{"compound": "ordered Sn0.375Si0.125Ge0.5", "space_group": "No. 215", "method": "revPBE", "remark": "doubtful: it includes the strain energy of another functional's geometry", "energy of mixing from SiGe and SnGe in the F-43m structure [meV/atom]": 32.04}